Simulation summary

Within r2SCAN50, AgCdSbS4 (space group C2) (C2 order) (remark: doubtful: it includes the strain energy of another functional's geometry) is found to have a ΔE relative to the I-4 configuration of 251.5 meV per atom.
MgY2Se4 (space group Aem2) was studied in r2SCAN, where its ΔE relative to the I-4 configuration equals 11.21 meV per atom.
Cd2SnSiAs4 (space group Fmm2) was studied in vdW-DF3-opt2 (remark: doubtful: it includes the strain energy of another functional's geometry), where its ΔE relative to the I-4 configuration equals 40.61 meV per atom.
AlGa2InSb4 (space group Fmm2, no. 42) was studied in HSE06 (remark: doubtful: it includes the strain energy of another functional's geometry), where its ΔE relative to the I-4 configuration equals 2.269 meV per atom.